1. Sc5PSe5 (C2/m): DFT-r2SCAN lightness (L*) 55, color coordinate a* -2, color parameter b* -12, metric chroma C*ab 12